r2SCAN meta-GGA gives sigma-9 (114)[1-10] symmetric tilt grain boundary in bcc Mo containing Bi (Mo substitutional site, 1.3 Å off the boundary plane, 1 solute/0.84 nm²) (remark: this method missed its lab check) an impurity segregation energy with respect to the substitutional position in bulk Mo (negative = attractive) of -0.75 eV.